Calculated properties

crystal & space group & method & remark & result & lab value \\
\hline
Sr$_{3}$TeO$_{6}$ & P2$_{1}$/c & r2SCAN & - & r2SCAN gap without the coupling 4.08 eV & - \\
MnPd2Zn & I4/mmm & r2SCAN & - & log moment slope with log volume 0.33; hydrostatic bulk modulus 150 GPa & - \\
Sr$_{2}$Ca$_{3}$Zn$_{4}$ & P2$_{1}$/c & r2SCAN & - & resistivity times mean free path along worst axis 27.9 ×10⁻¹⁶ Ω m² & - \\
EuV$_{2}$PoO$_{8}$ & I$\bar{4}$m2 & r2SCAN & - & formation energy -2.42 eV/atom & - \\
MgRh2ZnGa2 & P-3m1 & r2SCAN & - & resistivity times mean free path along worst axis 11.6 ×10⁻¹⁶ Ω m² & - \\
AuIn2S & R-3m & r2SCAN & - & reflectance (450 nm) 55 %; reflectance (550 nm) 59 %; reflectance (633 nm) 63 %; reflectance (650 nm) 64 % & - \\
TiN & R3m & r2SCAN & - & plasma frequency 1.81 eV; rms Fermi velocity 2.59 ×10⁵ m/s; resistivity times mean free path 41.2 ×10⁻¹⁶ Ω m²; lowest plasma frequency 1.60 eV; highest plasma frequency 1.90 eV; resistivity times mean free path along best axis 36.6 ×10⁻¹⁶ Ω m² & TiN (Fm-3m): plasma energy = 7 eV \\
Ca3Si8P14 & P21/c & r2SCAN & - & gap slope with pressure -45.7 meV/GPa; theoretical gap slope with log volume 2.46 eV; theoretical least direct gap slope with log volume 0.64 eV; hydrostatic bulk modulus 53.8 GPa & - \\
Sc$_{3}$In$_{3}$TiSe$_{8}$ & R$\bar{3}$m & r2SCAN+rVV10 & metallic, and in good metals electrons carry most of the heat & bulk over shear modulus 1.41; longitudinal sound speed 3.91 km/s; transverse sound speed 2.36 km/s; mean sound speed 2.61 km/s; Debye temperature 265 K; minimum lattice thermal conductivity 0.56 W/(m K) & - \\
YTiGa & P4/nmm & r2SCAN & - & resistivity times mean free path along worst axis 45.0 ×10⁻¹⁶ Ω m²; spin polarisation of current 57 % & - \\
C$_{10}$H$_{18}$O$_{10}$Sr & P$\bar{1}$ & r2SCAN+rVV10 & - & electron mass within layers 11 m_e; electron density of states mass 10 m_e; effective density of conduction states at 300 K 7.9e+20 per cm³; distance to the next conduction band 0.00 eV; hole mass 8.1 m_e; hole mass within layers 5.4 m_e & - \\
BaSrCdBiAs & Cmc2$_{1}$ & r2SCAN shifted to the HSE06 gap+SOC & - & theoretical onset above band gap 0.22 eV; onset of direct absorption at 10 per μm 1.78 eV; direct absorption at 589 nm 18 per μm; efficiency of an ideal solar cell 0.5 μm thick by direct absorption 8.1 % & - \\